compound; space group; system; theory; remark; result
LaBaAs; No. 69; -; PET-OMat-S (machine-learned potential); -; "shear modulus (Hill average) 15.50 GPa; Young's modulus (Hill average) 39.85 GPa; Poisson's ratio (Hill average) 0.285; longitudinal speed of sound in a polycrystal 3.009 km/s; transverse speed of sound in a polycrystal 1.650 km/s; elastic Debye temperature 168.8 K"
Cd2PbSn2S5; No. 12; -; r2SCAN; -; electron effective mass 0.28 electron masses
TaNbPt6; Pmm2; -; r2SCAN+D3(BJ); -; density of states within about 0.4 eV of the Fermi level 0.527 states/eV per atom
Ag4Au4Pt; No. 139; (001) slab, d_slab = 4.1 Å; r2SCAN; -; "mean distance to the nearest neighbour 2.802 Å; distance between the film's outermost nuclei 2.198 Å; shortest distance between two atoms 2.798 Å"
Ir4ScLa2Sb3; No. 21; point defect Cu_Ir (site 1 of 3), 1 of 12 replaced; PBEsol; -; density of states within about 0.4 eV of the Fermi level 0.597 states/eV per atom
VInO4-III; -; point defect Sc_V, 1 of 6 replaced; B3LYP; -; "computed widest gap near the Fermi level 2.704 eV; computed gap between filled and empty levels 2.704 eV; net spin moment of the cell 2 μB; largest spin moment on one atom 0.840 μB"
PbBaCl4; No. 123; point defect V_Cl^0, 24-atom simulation cell; CAM-B3LYP; -; "computed widest gap near the Fermi level 3.762 eV; computed gap between filled and empty levels 2.828 eV; net spin moment of the cell 1 μB; largest spin moment on one atom 0.131 μB"
ordered CuIn0.5Al0.5SSe; No. 5; (100) slab, d_slab = 13.8 Å; r2SCAN; -; computed band gap 1.23 eV
Sn4AuNi; No. 123; -; r2SCAN; -; "lattice constant a 4.532 Å; lattice constant c 6.635 Å"
Zn3Rb2O4; No. 15; point defect V_Zn^0 (site 1 of 2), 36-atom supercell, referenced to the pure elements; SevenNet-l3i5 (machine-learned potential); -; formation energy 3.46 eV
Co2Rh; No. 129; (100) slab, d_slab = 10.3 Å; PBEsol; -; work function 4.57 eV
InSb3S6; P21/m; sheet, 1 layer; LDA; -; hole mass (harmonic mean over directions) 0.601 m_e
Ag4Au5; No. 139; point defect Cu_Au (next to 4 Ag and 8 Au), 1 of 15 replaced; vdW-DF3-opt2; doubtful: it includes the strain energy of another functional's geometry; substitution energy 0.22 eV
ordered SrNi2Ge0.5Si0.5; No. 164; -; PBEsol; -; formation energy -0.47 eV per atom
RhPt3Cu12; P4/mmm; Ni substituting for Cu (site 3 of 5), 8.33% Ni; LDA; -; density of states within about 0.4 eV of the Fermi level 0.777 states/eV per atom
Ga2CrS4; No. 164; -; rVV10; -; "density of states within about 0.2 eV of the Fermi level 0.564 states/eV per atom; spin polarisation near the Fermi level 50.04 %; largest spin moment on one atom 3.194 μB; magnetocrystalline anisotropy (positive for an easy axis) 0.014 meV/atom; magnetocrystalline anisotropy per volume (positive for an easy axis) 0.107 MJ/m³; orbital moment of the most magnetic element -0.020 μB"
BiTlNa2I6; No. 146; point defect V_Na^0 (site 1 of 2), 30-atom supercell, referenced to the pure elements; HSE06; doubtful: it includes the strain energy of another functional's geometry; formation energy 3.60 eV
CuZr4C2N; No. 166; point defect C_N^0, 32-atom supercell, referenced to the pure elements; r2SCAN; -; formation energy 1.74 eV
PdPtTi; No. 62; point defect Zr_Ti, 1 of 8 replaced; r2SCAN; -; substitution energy -0.22 eV
AmP; No. 225; -; SCAN+rVV10; doubtful: it includes the strain energy of another functional's geometry; formation energy -1.36 eV per atom
CdPb2STe2; No. 164; (11-20) slab, d_slab = 13.0 Å; HSE06; doubtful: the cells may differ in a second way, such as a distortion that only some of them made, so their differences needn't come from the stated change; surface energy 0.16 J/m²
Cu7Si; No. 71; -; r2SCAN; -; density of states within about 0.4 eV of the Fermi level 0.266 states/eV per atom
ZrTiNi2Ge2; R3m; (11-20) surface, 8.1 Å film; HSE06; -; electron affinity 3.63 eV
GaNiTlF6; No. 149; -; r2SCAN; -; volume 15.9 Å³ per atom
TiZr2S2Se4; No. 156; point defect V_Se^0 (site 2 of 4), 36-atom supercell, referenced to the pure elements; PET-MAD-S 1.6+D3(BJ) (machine-learned potential); -; formation energy 3.30 eV
TiMo7; P4/mmm; neutral Mo vacancy (site 3 of 4), 32-atom cell, Mo-rich; r2SCAN; -; formation energy 3.98 eV
Nb14B13S; C2; -; rVV10; -; density of states within about 0.4 eV of the Fermi level 0.323 states/eV per atom
Al4Au3PtLa2; No. 115; point defect Au_La^0, 30-atom simulation cell; PBEsol; -; density of states within about 0.4 eV of the Fermi level 0.513 states/eV per atom
2H-NiSrO3; -; -; PBEsol+DMFT; -; "largest lasting moment of a d shell in the paramagnet 0.000 μB; largest instantaneous moment of a d shell 1.175 μB"
Al3Ni4Hf; No. 123; -; LDA; -; density of states within about 0.4 eV of the Fermi level 0.531 states/eV per atom
Hg2ZnTe3; I-4m2; (100) surface, 11.2 Å film; r2SCAN; -; electron affinity 4.18 eV
TiPd; P21/m; -; optB86b-vdW; doubtful: it includes the strain energy of another functional's geometry; formation energy -0.55 eV per atom